tetragonal Hf1 Ir6 Ru1 (No. 123); r2SCAN meta-GGA; CIE 1976 lightness: 85; colour parameter a*: -2; CIELAB b*: 2; C* value in CIELAB color space: 3
tetragonal Co3 Fe5 (No. 123); r2SCAN meta-GGA; CIE 1976 lightness: 77; colour parameter a*: 2; CIELAB b*: 1; C* value in CIELAB color space: 3
Ti2VB6 (P6/mmm); r2SCAN meta-GGA; CIE 1976 lightness: 80; colour parameter a*: 1; CIELAB b*: 5; C* value in CIELAB color space: 5
monoclinic Cu1 Nb2 Te4 (No. 6); r2SCAN meta-GGA; CIE 1976 lightness: 67; colour parameter a*: -1; CIELAB b*: -4; C* value in CIELAB color space: 4
orthorhombic Ce2 N3 Rh1 (No. 71); r2SCAN meta-GGA; CIE 1976 lightness: 68; colour parameter a*: 12; CIELAB b*: 2; C* value in CIELAB color space: 12
cubic Al12 In1 Mg16 (No. 217); r2SCAN meta-GGA; CIE 1976 lightness: 94; colour parameter a*: 0.00; CIELAB b*: 0.00; C* value in CIELAB color space: 0.00
Sr2RhPtZn6 (Fm-3m); r2SCAN meta-GGA; CIE 1976 lightness: 65; colour parameter a*: 2; CIELAB b*: -7; C* value in CIELAB color space: 8
orthorhombic Ge2 Mg2 Ni1 Ru1 (No. 72); r2SCAN meta-GGA; CIE 1976 lightness: 74; colour parameter a*: 2; CIELAB b*: 9; C* value in CIELAB color space: 10
tetragonal Cr1 Hf2 Pd1 (No. 123); r2SCAN meta-GGA; CIE 1976 lightness: 77; colour parameter a*: 1; CIELAB b*: 4; C* value in CIELAB color space: 4
tetragonal Rh4 Sb1 (No. 87); r2SCAN meta-GGA; CIE 1976 lightness: 87; colour parameter a*: 2; CIELAB b*: 6; C* value in CIELAB color space: 6
Ni3In (Pm-3m); r2SCAN meta-GGA; CIE 1976 lightness: 85; colour parameter a*: 0.00; CIELAB b*: 12; C* value in CIELAB color space: 12
Ba2Pt4ZnGe3 (P-4m2); r2SCAN meta-GGA; CIE 1976 lightness: 78; colour parameter a*: -5; CIELAB b*: 10; C* value in CIELAB color space: 11
orthorhombic Hg3 Sn3 Th2 (No. 47); r2SCAN meta-GGA; CIE 1976 lightness: 84; colour parameter a*: -2; CIELAB b*: 7; C* value in CIELAB color space: 7
hexagonal C2 Cu1 Hf4 Sn1 (No. 187); r2SCAN meta-GGA; CIE 1976 lightness: 74; colour parameter a*: -4; CIELAB b*: 3; C* value in CIELAB color space: 5
rhombohedral Ag7 Al2 Ca3 (No. 166); r2SCAN meta-GGA; CIE 1976 lightness: 90; colour parameter a*: 0.00; CIELAB b*: 4; C* value in CIELAB color space: 4
LaPd2Ge2 (P4/nmm); r2SCAN meta-GGA; CIE 1976 lightness: 76; colour parameter a*: -3; CIELAB b*: 10; C* value in CIELAB color space: 11
tetragonal Sb1 Sn4 Te5 (No. 87); r²SCAN+rVV10; CIE 1976 lightness: 90; colour parameter a*: 2; CIELAB b*: 2; C* value in CIELAB color space: 3
tetragonal C1 Hf2 N1 (No. 123); r2SCAN meta-GGA; CIE 1976 lightness: 67; colour parameter a*: 17; CIELAB b*: 26; C* value in CIELAB color space: 32
orthorhombic Ga3 Ge2 Pt1 Sc2 Y1 (No. 38); r2SCAN meta-GGA; CIE 1976 lightness: 77; colour parameter a*: -1; CIELAB b*: -2; C* value in CIELAB color space: 2
cubic Al1 Pd1 Si1 (No. 216); r2SCAN meta-GGA; CIE 1976 lightness: 58; colour parameter a*: 31; CIELAB b*: -11; C* value in CIELAB color space: 32
orthorhombic B4 Mo3 V3 (No. 38); r2SCAN meta-GGA; CIE 1976 lightness: 79; colour parameter a*: 2; CIELAB b*: 5; C* value in CIELAB color space: 5
Ti3Mn3GeSi2 (P-62m); r2SCAN meta-GGA; CIE 1976 lightness: 77; colour parameter a*: 7; CIELAB b*: 4; C* value in CIELAB color space: 9
monoclinic Ta1 Zr2 (No. 8); r2SCAN meta-GGA; CIE 1976 lightness: 78; colour parameter a*: 3; CIELAB b*: 4; C* value in CIELAB color space: 5
Mn2CoIr (I-4m2); r2SCAN meta-GGA; CIE 1976 lightness: 79; colour parameter a*: 1; CIELAB b*: -4; C* value in CIELAB color space: 4